Calculated properties

Nb2PtTe6 in C2/m, Zr_Nb center, substitution level 1/10
functional: optB88-vdW
density of states N(E) averaged over approximately EF ± 0.4 eV: 0.333 states/eV per atom

Zr6ZnSb2 in P-62m
functional: r2SCAN meta-GGA
formation enthalpy: -0.62 eV per atom

Ga3MgPt in I4mm
functional: HSE06 hybrid DFT
remark: doubtful: it includes the strain energy of another functional's geometry
formation enthalpy: -0.48 eV per atom

BaAgF5 in P-1
functional: vdW-DF2
computed smallest valence-to-conduction band gap at the same k-point: 1.334 eV

C2HfNb2 in C2/m, vanadium atom occupying a Nb lattice site, substitution level 1/14
functional: r2SCAN meta-GGA
lattice parameter a: 5.406 Å
b: 9.852 Å
c-axis length: 3.218 Å
⟨d⟩ from the doped site to its 4 NNs: 2.085 Å
relative variation of the volume per atom: -0.889 %

Ga2MoNb2(1 0 0) in P4/mbm, 13.5 Å thick film
functional: HSE06 hybrid DFT
density of states N(E) averaged over approximately EF ± 0.2 eV: 0.444 states/eV per atom

AgAl3Ti2(0 1 0) in Cmmm, 18.6 Å thick film
functional: r2SCAN meta-GGA
average nearest-neighbor distance: 2.784 Å
film thickness measured between the outermost atomic centers: 16.60 Å
separation of the closest pair of atoms: 2.784 Å

BaCu2Rh in R3m
functional: DFT (PBEsol)
compression modulus: 69 GPa

Ag2Co3Cu2(1 0 0) in I4mm, 6.6 Å thick film
functional: DFT (PBEsol)
density of states N(E) averaged over approximately EF ± 0.2 eV: 0.936 states/eV per atom
spin polarisation in the vicinity of the Fermi level: -66.45 %
largest on-site spin moment: 1.887 Bohr magnetons

B2BaCo2 in I4/mmm
functional: HSE06 hybrid DFT
computed E_gap: 0.00 eV

Rb2MgCl2I2 in I4/mmm
functional: r²SCAN+rVV10
hole effective mass (harmonic mean over directions): 1.062 m_0

Mg3Si2, film with its surfaces parallel to the (100) planes, thickness ~8 Å, Li replacing the outermost Mg atoms
functional: HSE06 hybrid DFT
workfunction: 3.64 eV

2H-AlCuO2, Co_Al center, substitution level 1/8
functional: r²SCAN+rVV10
computed largest spacing between adjacent energy levels near the Fermi level: 1.324 eV
computed ε(lowest unoccupied) − ε(highest occupied): 1.324 eV

GdKS2 in R-3m
functional: PBEsol+SOC
net magnetization: 1.74 μB/atom

AuBaScTe3(1 1 0) in P21/m, 11.5 Å thick film
functional: DFT (PBEsol)
computed smallest valence-to-conduction band gap at the same k-point: 0.817 eV

AuRhSn2 in P-3m1, Ru_Rh center, substitution level 1/9
functional: MS-PBEl
density of states N(E) averaged over approximately EF ± 0.4 eV: 0.454 states/eV per atom